DFT results

At the PBEsol level, Mn2Cr3GaS8 in #166 (remark: not the ground state) shows a heat of formation of -0.66 eV per atom.
At the PET-OMat-S (machine-learned potential) level, CuIn4AlTe8 in #111 shows a heat of formation of -0.34 eV per atom.
At the PET-OMat-S (machine-learned potential) level, MnFe3Pt in #107 shows a heat of formation of -0.05 eV per atom.
According to PBEsol, In2Ga2N3As in #160 has a heat of formation of -0.08 eV per atom.
According to optB88-vdW, AuScBrI3 in #1 (remark: doubtful: it includes the strain energy of another functional's geometry) has a heat of formation of -1.29 eV per atom.
According to RPA@r2SCAN, Mg2C3 in #12 has a heat of formation of 0.08 eV per atom. Experimentally, Mg2C3 (hexagonal) has a formation enthalpy of 79.5 kJ/mol (298.15 K).
At the HSE06 level, La2ZrN2Se2 in #139 shows a heat of formation of -1.99 eV per atom.
According to r2SCAN, RuCu8 in I4/mmm has a heat of formation of 0.13 eV per atom.